HSE06 run on NaLi2BiCl6 [R3] finished: computed minimum direct energy gap = 5.010 eV
r2SCAN run on Ag₂F₆KRh [R3̄], fixed RbAg₂RhF₆ cell finished: lowest zone-centre optic mode frequency (negative when imaginary) = 62.62 1/cm, relative permittivity εr (electronic contribution, averaged over directions) = 2.746, n∞ (orientational average) = 1.657, signed birefringence (nε − nω) = -0.002